With PET-OMat-S (machine-learned potential), we obtain for orthorhombic Pb3Si5 in Pmm2, No. 25 (remark: without LO-TO splitting) a highest Γ-point phonon frequency of 451 1/cm. With rVV10, we obtain for hexagonal BFeN2 in P-6m2, No. 187 (remark: without LO-TO splitting) a highest Γ-point phonon frequency of 1124 1/cm.